DFT results

We ran HSE on the La-Cu-Ni compound La<sub>6</sub>Cu<sub>3</sub>Ni [Amm2] (uniaxial strain ε = +0.5% along [010]) and found that its energy difference ΔE with respect to the unstrained lattice is 0.082 meV per atom and its uniaxial stress σ (positive in tension) is 0.244 GPa. We ran vdW-DF-C09 on wurtzite CdS (uniaxial strain ε = -2% along [11-20]) and found that its energy difference ΔE with respect to the unstrained lattice is 1.321 meV per atom and its uniaxial stress σ (positive in tension) is -0.835 GPa.